body-centered cubic Nb, under 2 GPa pressure / r2SCAN / DOS near E_F (about ±0.2 eV): 1.454 states/eV per atom / ⟨v_F⟩: 5.826 10⁵ m/s
HgBiO2 (P63/mmc), at 6 GPa / BLYP / DOS near E_F (about ±0.2 eV): 0.466 states/eV per atom
VReS2Te2 (P-6m2), in the MoReS2Te2 lattice / rev-vdW-DF2 / DOS near E_F (about ±0.2 eV): 0.646 states/eV per atom / spin polarisation near the Fermi level: -17.00 % / largest on-site spin moment: 0.773 Bohr magnetons
PtPdNi2Ge4 (Pm) / vdW-DF-C09 / DOS near E_F (about ±0.2 eV): 0.307 states/eV per atom
AuCuSn2 (Imm2), biaxially strained by +3% in the (100) plane / PBE / DOS near E_F (about ±0.2 eV): 0.364 states/eV per atom / ΔE vs. the undeformed cell: 10.54 meV per atom / average in-plane stress (σ_xx + σ_yy)/2 (tensile > 0): 2.566 GPa
Pt4SiGe3 (Pm) / LAK / DOS near E_F (about ±0.2 eV): 0.225 states/eV per atom
CoNi3Ge2Si2 (Pm), biaxially strained by +1% in the (001) plane / PBEsol / DOS near E_F (about ±0.2 eV): 0.288 states/eV per atom / ΔE vs. the undeformed cell: 2.182 meV per atom / average in-plane stress (σ_xx + σ_yy)/2 (tensile > 0): 2.792 GPa
PtGe2 (P6/mmm) / r2SCAN / DOS near E_F (about ±0.2 eV): 0.705 states/eV per atom / ⟨v_F⟩: 5.959 10⁵ m/s
Mg6Zn2GaN (P4/mmm) / PBE (remark: doubtful) / DOS near E_F (about ±0.2 eV): 0.442 states/eV per atom
GeGa2Te4 (R-3m), +3% uniaxial deformation along [0001], cell otherwise fixed / r²SCAN+rVV10 / DOS near E_F (about ±0.2 eV): 0.330 states/eV per atom
AgGaSeTe (P4mm) / SCAN / DOS near E_F (about ±0.2 eV): 0.381 states/eV per atom / ⟨v_F⟩: 6.831 10⁵ m/s
Zr3Co3GeSi2 (P-6) / PBE / DOS near E_F (about ±0.2 eV): 0.720 states/eV per atom
B2 WMo (Pm-3m), -1.5% uniaxial strain along [111] / r2SCAN / DOS near E_F (about ±0.2 eV): 0.483 states/eV per atom / ΔE vs. the undeformed cell: 4.164 meV per atom / stress along the uniaxial loading direction (positive for tension): -5.679 GPa
WCo (P-6m2) / LDA / DOS near E_F (about ±0.2 eV): 1.075 states/eV per atom / ⟨v_F⟩: 3.348 10⁵ m/s / spin polarisation near the Fermi level: -9.01 % / largest on-site spin moment: 0.304 Bohr magnetons
ZnSbAsO (P4/nmm), under 12 GPa pressure / PBEsol / DOS near E_F (about ±0.2 eV): 0.078 states/eV per atom
HfCrN2 (P-6m2) / PBEsol (remark: doubtful) / DOS near E_F (about ±0.2 eV): 0.409 states/eV per atom
Al2PN (P-4m2) / PBEsol (remark: doubtful) / DOS near E_F (about ±0.2 eV): 0.090 states/eV per atom
SnCd3Se2Te2 (Pm), in the SnGe3Se2Te2 lattice / rVV10 / DOS near E_F (about ±0.2 eV): 0.248 states/eV per atom
LaTiAl4 (P6/mmm), under uniaxial strain of +4.5% in the [11-20] direction / PW91 / DOS near E_F (about ±0.2 eV): 0.678 states/eV per atom
Te (Pm-3m), biaxially strained by +2% in the (001) plane / PBE / DOS near E_F (about ±0.2 eV): 0.601 states/eV per atom / ⟨v_F⟩: 14.67 10⁵ m/s / average in-plane stress (σ_xx + σ_yy)/2 (tensile > 0): 1.999 GPa
RuNi2Si6 (P-3m1) / PBE / DOS near E_F (about ±0.2 eV): 0.268 states/eV per atom
ScTaNb2Mn2 (Imm2), under 15 GPa pressure / PBE / DOS near E_F (about ±0.2 eV): 0.689 states/eV per atom
VNbC2 (P-6m2) / PBE / DOS near E_F (about ±0.2 eV): 0.778 states/eV per atom / ⟨v_F⟩: 2.902 10⁵ m/s / spin polarisation near the Fermi level: 4.63 % / largest on-site spin moment: 0.414 Bohr magnetons
NiZnInBi (P3m1), biaxially strained by +0.5% in the (0001) plane / PBEsol / DOS near E_F (about ±0.2 eV): 0.395 states/eV per atom / ⟨v_F⟩: 8.139 10⁵ m/s / ΔE vs. the undeformed cell: 0.380 meV per atom / average in-plane stress (σ_xx + σ_yy)/2 (tensile > 0): 0.730 GPa
Ir3Co7 (P3m1), under 5 GPa pressure / PBEsol (remark: doubtful: the cell isn't fully relaxed) / DOS near E_F (about ±0.2 eV): 0.916 states/eV per atom / spin polarisation near the Fermi level: -27.64 % / largest on-site spin moment: 1.728 Bohr magnetons
MoRh5 (Cm) / PBEsol / DOS near E_F (about ±0.2 eV): 1.089 states/eV per atom
alpha-Al / r2SCAN / DOS near E_F (about ±0.2 eV): 0.356 states/eV per atom / ⟨v_F⟩: 15.29 10⁵ m/s / melting point: 1086 K [measured: melting point 660 °C (99% purity)]
LiAg2Al2 (P4/nmm) / r2SCAN (remark: doubtful) / DOS near E_F (about ±0.2 eV): 0.384 states/eV per atom
ZnGeSn2N4 (I-4) / PBEsol+D3 / DOS near E_F (about ±0.2 eV): 0.157 states/eV per atom
WSeO6, atomically thin sheet / WC / DOS near E_F (about ±0.2 eV): 0.252 states/eV per atom
SiC (I-4m2), biaxially strained by +1% in the (001) plane / PBEsol / DOS near E_F (about ±0.2 eV): 0.233 states/eV per atom / average in-plane stress (σ_xx + σ_yy)/2 (tensile > 0): 2.422 GPa
PbCdS2 (P4/mmm) / PBEsol / DOS near E_F (about ±0.2 eV): 0.139 states/eV per atom